{"compound": "ZrTe5", "space_group": "Cmcm", "system": "(010) surface, ending in 2 Te over Te", "method": "r2SCAN+rVV10", "electron work function [eV]": 4.44}
{"compound": "(100) W17O47 surface", "space_group": "No. 10", "system": "O-terminated, with W, O, O and WO2 beneath", "method": "DFT (r2SCAN)", "electron work function [eV]": 4.56}